DFT results

When rhombohedral Ba-Ir-Zn compound Ba2Ir2Zn (No. 166) is calculated with r2SCAN+rVV10, the density of states within about 0.2 eV of the Fermi energy is 0.649 states/eV per atom. We ran DFT-r2SCAN on hexagonal dicobalt silicide (No. 189) (on the lattice of Pd2Si) and found that its density of states within about 0.2 eV of the Fermi energy is 0.309 states/eV per atom, its spin polarization around the Fermi energy is -28.71 % and its highest spin moment of any atom is 1.864 Bohr magnetons. We ran MS0 on tetragonal Ag-Co-Al compound Ag2CoAl3 (No. 123) (on the lattice of Ir2CoAl3) and found that its density of states within about 0.2 eV of the Fermi energy is 0.416 states/eV per atom. When hexagonal TiNi2Ge (titanium nickel germanide) (No. 194) (on the lattice of ZrNi2Ge) is calculated with DFT-PBEsol, the density of states within about 0.2 eV of the Fermi energy is 0.835 states/eV per atom. We ran OFR2 on rhombohedral Sr-Ag-Ga compound SrAg2Ga (No. 166) (+1.6% uniaxial strain along [1-100]) and found that its density of states within about 0.2 eV of the Fermi energy is 0.488 states/eV per atom and its Fermi-surface average of v_F is 6.851 10⁵ m/s. When tetragonal Sr-Ca-Al compound Sr2CaAl3 (No. 123) (on the lattice of Sr2CaMg3) is calculated with OFR2, the density of states within about 0.2 eV of the Fermi energy is 0.646 states/eV per atom. When tetragonal Ag-Ni-Au compound Ag4NiAu (No. 123) (on the lattice of Rh4NiAu) is calculated with DFT-HSE06, the density of states within about 0.2 eV of the Fermi energy is 0.253 states/eV per atom. We ran DFT-PBEsol on tetragonal Nb-Rh-Hg compound NbRh2Hg (No. 139) (+2% biaxial strain in the (001) plane) and found that its density of states within about 0.2 eV of the Fermi energy is 0.423 states/eV per atom, its Fermi-surface average of v_F is 5.251 10⁵ m/s, its energy difference ΔE with respect to the unstrained lattice is 8.525 meV per atom and its ⟨σ_∥⟩ (tension positive) is 4.155 GPa. When rhombohedral BaPdCuSi (barium palladium copper silicide) (No. 160) is calculated with DFT-r2SCAN, the density of states within about 0.2 eV of the Fermi energy is 0.399 states/eV per atom, the Fermi-surface average of v_F is 6.439 10⁵ m/s, the orientationally averaged unscreened plasma frequency is 5.042 eV, the basal-plane Drude plasma energy ħω_p is 6.109 eV, the Drude ħω_p (c-axis component) is 1.279 eV and the direction-averaged ρλ is 15.99 10⁻¹⁶ Ω m². When orthorhombic TiGaSi (titanium gallium silicide) (No. 63) is calculated with DFT-HSE06, the density of states within about 0.2 eV of the Fermi energy is 0.340 states/eV per atom. We ran BEEF-vdW on BaRuCoAs2 (I-4m2) and found that its density of states within about 0.2 eV of the Fermi energy is 0.496 states/eV per atom. When cubic Sr2TiAlO6 (strontium titanium aluminum oxide) (No. 225) is calculated with DFT-PBEsol, the density of states within about 0.2 eV of the Fermi energy is 0.433 states/eV per atom, the Hill shear modulus is 104.7 GPa, the E_VRH is 261.3 GPa, the c11 is 308.2 GPa, the c12 is 105.5 GPa and the c44 is 107.0 GPa. When WZrGe2 (P-6m2) (on the lattice of WTiGe2) is calculated with DFT-PBEsol (remark: doubtful), the density of states within about 0.2 eV of the Fermi energy is 0.503 states/eV per atom. We ran DFT-r2SCAN on tetragonal La5Te (lanthanum telluride) (No. 123) (on the lattice of Y5Te) and found that its density of states within about 0.2 eV of the Fermi energy is 1.163 states/eV per atom, its orientationally averaged unscreened plasma frequency is 3.731 eV, its basal-plane Drude plasma energy ħω_p is 3.950 eV, its Drude ħω_p (c-axis component) is 3.249 eV, its direction-averaged ρλ is 14.19 10⁻¹⁶ Ω m² and its product of resistivity and electron mean free path in the ab plane is 12.46 10⁻¹⁶ Ω m². When cubic AgSb (silver antimonide) (No. 225) is calculated with SCAN+rVV10, the density of states within about 0.2 eV of the Fermi energy is 0.474 states/eV per atom and the Fermi-surface average of v_F is 12.04 10⁵ m/s. When trigonal Zn-Ir-Sn compound ZnIr2Sn2 (No. 164) is calculated with r2SCAN+D3(BJ)-ATM, the density of states within about 0.2 eV of the Fermi energy is 0.347 states/eV per atom.